DFT results

## Ba2In13BiTe2 [Cmcm]
r2SCAN meta-GGA results
calculated Eg: 0.00 eV